First-principles data

LiRhH (space group P4/mmm)
functional: r²SCAN
formation energy: -0.2 eV/atom

6H-BaGeO3 (space group P63/mmc)
functional: r²SCAN
density: 6.89 g/cm³
energy above competing phases: 120 meV/atom
cohesive energy: 5.27 eV/atom
measured: BaGeO3 (hexagonal): density = 4.73 g/cm³

α-lanthanum disulphide
functional: DD-r²SCANH with spin-orbit coupling
excess of the least direct gap over the band gap by DD-r2SCANH: 0.54 eV

CsTlSO4 (space group P-3m1)
functional: r²SCAN
electronic permittivity: 3.03